Computed values

r2SCAN+SOC predicts that Al substituting for Si (site 4 of 6) in HfZrTi2Si8 (space group C2) (1 in 24) has a density of states within about 0.4 eV of the Fermi energy of 0.241 states/eV per atom. r2SCAN meta-GGA gives a neutral Ni vacancy in LiNiAl2 (space group Fm-3m) (32-atom cell) a density of states within about 0.4 eV of the Fermi energy of 0.237 states/eV per atom. optB88-vdW gives substitutional In on the Sn site in Hf2SnTe6 (space group P-3m1, #164) (1 of 4 replaced) a density of states within about 0.4 eV of the Fermi energy of 0.329 states/eV per atom. DFT-LDA predicts that a sheet of ZrSnSSe3 has a density of states within about 0.4 eV of the Fermi energy of 0.193 states/eV per atom. DFT (PBEsol) gives O substituting for N in Fe3PdN (space group Pm-3m) (25% O) a density of states within about 0.4 eV of the Fermi energy of 0.906 states/eV per atom, a degree of spin polarisation around E_F of -61.28 %, a cell spin magnetic moment of 32.1 μ_B and a largest local spin magnetic moment μ_spin of 2.584 μ_B. DFT (PBEsol) predicts that In3Ga2Te3Se2 (space group C2/m, #12) has a density of states within about 0.4 eV of the Fermi energy of 0.419 states/eV per atom. r2SCAN meta-GGA predicts that Ir2PdNi3Si3 (space group Amm2) has a density of states within about 0.4 eV of the Fermi energy of 0.446 states/eV per atom and an enthalpy of mixing ΔH_mix from the P-62m end members PdNiSi and IrNiSi of -7.380 meV/atom. optB86b-vdW gives neutral antisite Ru on the Zr sublattice in B2 ZrRu (space group Pm-3m, #221) (32-site supercell) a density of states within about 0.4 eV of the Fermi energy of 0.516 states/eV per atom. r2SCAN meta-GGA gives Co4Pt3Cu5 (space group Pmm2) a density of states within about 0.4 eV of the Fermi energy of 0.689 states/eV per atom, a degree of spin polarisation around E_F of -48.76 % and a largest local spin magnetic moment μ_spin of 2.121 μ_B. DFT (PBEsol) predicts that substitutional Sn on the Mg site (next to 10 Mg and 2 Pb) in Mg5Pb (space group P-62m, #189) (1 of 30 replaced) has a density of states within about 0.4 eV of the Fermi energy of 0.426 states/eV per atom. vdW-DF-cx predicts that a neutral Ni vacancy (site 2 of 2) in Ni3Fe (space group I4/mmm, #139) (32-site supercell) has a density of states within about 0.4 eV of the Fermi energy of 1.041 states/eV per atom, a degree of spin polarisation around E_F of -53.13 % and a largest local spin magnetic moment μ_spin of 2.793 μ_B. rSCAN predicts that WRu3O8 (space group P2/m, #10) has a density of states within about 0.4 eV of the Fermi energy of 0.563 states/eV per atom. DFT (PBEsol) predicts that a neutral Hf vacancy (site 1 of 2) in Hf2Zr2C3 (space group R3m, #160) (28-site supercell) has a density of states within about 0.4 eV of the Fermi energy of 0.519 states/eV per atom. DFT (PBE) gives a neutral N interstitial in Mo3CrN4 (space group P-3m1, #164) (32-site supercell) (remark: doubtful) a density of states within about 0.4 eV of the Fermi energy of 0.428 states/eV per atom, a cell spin magnetic moment of 0.082 μ_B, a largest local spin magnetic moment μ_spin of 1.686 μ_B and a degree of spin polarisation around E_F of 1.88 %. DFT (PBE) gives Ga substituting for Ge in Y2Ti2GeSi (space group P4mm) (1 in 4) a density of states within about 0.4 eV of the Fermi energy of 1.082 states/eV per atom. PBE+D3 predicts that substitutional P on the C site (next to 3 Si and 1 Sn) in Sn2Si3C4Ge (space group P3m1, #156) (1 of 16 replaced) has a density of states within about 0.4 eV of the Fermi energy of 0.111 states/eV per atom. DFT (PBE) predicts that RuTi (space group R-3m) has a density of states within about 0.4 eV of the Fermi energy of 0.288 states/eV per atom. DFT (PBEsol) predicts that ScAuSi (space group P-6m2, #187) has a density of states within about 0.4 eV of the Fermi energy of 0.370 states/eV per atom. TPSS gives TiMoN2 (space group Pmm2, #25) a density of states within about 0.4 eV of the Fermi energy of 0.133 states/eV per atom. r2SCAN meta-GGA gives substitutional As on the Si site (next to 3 Hf, 2 Si and 4 Ti) in HfTiSi2 (space group Pmn2_1, #31) (1 of 16 replaced) a density of states within about 0.4 eV of the Fermi energy of 0.325 states/eV per atom. DFT (PBEsol) gives ZrTiC2 (space group R-3m) a density of states within about 0.4 eV of the Fermi energy of 0.166 states/eV per atom. DFT (PBE) gives substitutional Sn on the Si site (next to 2 Pd, 4 Pt and 2 Si) in PtPdSi2 (space group Pmc2_1, #26) (+2.4% biaxial strain in the (010) plane (indexed on the ordered cell), 6.25% Sn doping) a density of states within about 0.4 eV of the Fermi energy of 0.273 states/eV per atom. DFT (PBEsol) gives neutral H in an interstitial position in Hf6C5 (space group C2/m, #12) (33-site supercell) a density of states within about 0.4 eV of the Fermi energy of 0.236 states/eV per atom. DFT (PBE) predicts that CrTi2ZrN4 (space group P1) has a density of states within about 0.4 eV of the Fermi energy of 0.318 states/eV per atom, a degree of spin polarisation around E_F of -26.92 % and a largest local spin magnetic moment μ_spin of 1.368 μ_B.